DFT results

Q: What does RPBE on rescaled r²SCAN geometries give for a free-standing (100) slab, 1.06 nm thick, of titanium nitride [Fm-3m, cubic] (5 atomic layers thick, top surface covered by an ordered fluorine overlayer at 5.6 atoms nm⁻², T = 300 K, current ∥ [001]) (remark: not checked against measurements)?
A: The ballistic-limit G/W (chemical potential shift Δμ = -0.2 eV) is 11.9 G₀/nm, the ballistic-limit G/W (chemical potential shift Δμ = -0.1 eV) is 12.2 G₀/nm, the ballistic-limit G/W (chemical potential shift Δμ = +0.1 eV) is 14.1 G₀/nm and the ballistic-limit G/W (chemical potential shift Δμ = +0.2 eV) is 14.5 G₀/nm.

Q: What does HSE06-D3(BJ)//r²SCAN+rVV10 give for the reaction O-H* + O-BF2* → (O)2BF* + HF (later ligand exchange; following O-H* + BF3 → O-BF2* + HF; the grafted B is bonded to one O and one OH of the surface) on OH-functionalized amorphous SiO2 (4.1 groups/nm²) (1.45 nm² supercell) (remark: r2SCAN+rVV10 missed its lab check on barriers; one patch of a glass that a learned potential made)?
A: The reaction barrier is 1.10 eV and the activation barrier for the reverse reaction, starting from the adsorbed products is 0.60 eV.

Q: What does RPBE give for tin cluster containing 6 atoms, supported on platinum(111) (no chemical reaction with the support) (remark: the same calculation in r2SCAN+rVV10 missed its lab check; a larger cell may hold a lower, longer shape)?
A: The heaped or upright form energy, taken relative to the flat-lying form is 1.51 eV.

Q: What does optB88-vdW on rev-vdW-DF2 geometries give for an ordered monolayer of the phosphonic acid C6H7O3P (R-PO(OH)2 → RPO3* + H2, R = phenyl) on bare Ni(111) (4.81 molecules per nm², 2 per cell) (remark: not checked against measurements; uncertain by about 0.2 μB)?
A: The change in the ferromagnetic slab's spin magnetic moment on monolayer formation is 0.8 μB per molecule.